First-principles data

Formula; Symmetry; Case; Functional; Instantaneous local moment along one axis by DMFT on the frontier bands [μB]
vanadium dioxide; Pbcn; bands: r2scan, kelvin: 600; r²SCAN+DMFT on the frontier bands at 600 K; 1